DFT results

HSE06@PBE gives Na3SI [Pm-3m, #221] a calculated Eg of 3.42 eV.
GW (G0W0 from PBE) predicts that the potassium silver aluminum fluoride KAgAlF5 [Pmmm, #47] has a calculated Eg of 6.86 eV.
PBE predicts that SnGe2S3 [P3m1] has a calculated Eg of 0.43 eV.
PBEsol gives LiSbS3 [R3c, #161] a calculated Eg of 0.46 eV.
PBE gives Hf3Si3N8 [Pm, #6] a calculated Eg of 2.11 eV.
GLLB-SC gives ordered Sn0.2Ge0.1Si0.7 [Cm, #8] ((010) in-plane biaxial strain of -1%) a calculated Eg of 0.73 eV.
PBE0@PBE gives ordered Sn0.5Ge0.5S [Pmn21, #31] a calculated Eg of 1.84 eV.
WC gives the lithium tantalum oxide LiTaO3 [Pnma, #62] a calculated Eg of 2.35 eV. When LiTaO3 (R3c) is measured, the band gap is 4.7 eV.
PBEsol gives La3Si2 [P4/mbm] (-0.8% biaxial strain in the (001) plane) a calculated Eg of 0.00 eV.
PBE predicts that rutile CoF2 has a calculated Eg of 0.55 eV.
PBE+D3(BJ) gives ordered Ge1.5Si1.5N4 [C2, #5] a calculated Eg of 3.11 eV.
PBEsol gives KAsO2 [Pbcm, #57] ((100) in-plane biaxial strain of +1%) a calculated Eg of 3.71 eV.
HSE06@PBE gives W2Mo2SeTe7 [Pm, #6] (-1.5% axial strain along [010] at fixed cross-section) a calculated Eg of 1.14 eV.
r2SCAN predicts that the yttrium scandium nitride YSc5N6 [Pmmm, #47] has a calculated Eg of 0.36 eV.
HSEsol predicts that the yttrium scandium indium nitride Y2ScInN4 [I-4m2, #119] has a calculated Eg of 1.74 eV.
HSE06@PBE predicts that Hf2GeSiO8 [I-4, #82] (+1.6% biaxial strain parallel to (001), zero out-of-plane strain) has a calculated Eg of 6.33 eV.
PBE predicts that the niobium tungsten carbide Nb4WC5 [R-3m, #166] has a calculated Eg of 0.00 eV.
WC gives the scandium indium gallium oxide ScInGa2O6 [R3, #146] a calculated Eg of 2.75 eV.
HSEsol predicts that Ga3PAs2 [Imm2, #44] has a calculated Eg of 1.72 eV.
HSE06+D3(BJ) predicts that the copper oxide Cu2O [Pn-3m, #224] has a calculated Eg of 2.05 eV. Measurements on it find a band gap of 2.1 eV (298 K).
LDA predicts that the magnesium tin sulfide MgSnS2 [P4/mmm, #123] has a calculated Eg of 0.00 eV.
PBEsol gives B4NPSb2 [R3m, #160] (external pressure of 1 GPa) a calculated Eg of 0.00 eV.
PBE predicts that intermetallic HfCu5 [F-43m, #216] (external pressure of 10 GPa) has a calculated Eg of 0.00 eV.
rev-vdW-DF2 gives GeBi2Sb2Se7 [P-3m1, #164] (remark: doubtful: the gap is so narrow that the bands may be crossed or inverted) a calculated Eg of 0.07 eV.